First-principles data

hexagonal CW (P-6m2, #187), interstitial nitrogen (N_i) diffusion, stable site: N in place of C, C pushed out, slowest path, close to isotropic by PBEsol + harmonic transition-state theory on rescaled r2SCAN geometries and vibrations (remark: not checked against measurements; a lower path may have been missed; most of the impurity would be trapped at vacancies, so a measured diffusivity would be lower) -> log10 of the diffusion coefficient in m²/s at 100 °C -37.6, log10 of the diffusion coefficient in m²/s at 400 °C -23.4, log10 of the diffusion coefficient in m²/s at 800 °C -16.7, Arrhenius activation energy E_a of diffusion at 400 °C 2.37 eV, base-10 logarithm of the Arrhenius prefactor for diffusion in m²/s at 400 °C -5.6
hexagonal MoP (P-6m2, #187), interstitial nitrogen (N_i) diffusion, [001] direction, where diffusivity is lowest by r2SCAN + harmonic transition-state theory (remark: not checked against measurements; most of the impurity would be trapped at vacancies, so a measured diffusivity would be lower) -> log10 of the diffusion coefficient in m²/s at 100 °C -38.9, log10 of the diffusion coefficient in m²/s at 400 °C -24.1, log10 of the diffusion coefficient in m²/s at 800 °C -17.3, Arrhenius activation energy E_a of diffusion at 400 °C 2.46 eV, base-10 logarithm of the Arrhenius prefactor for diffusion in m²/s at 400 °C -5.7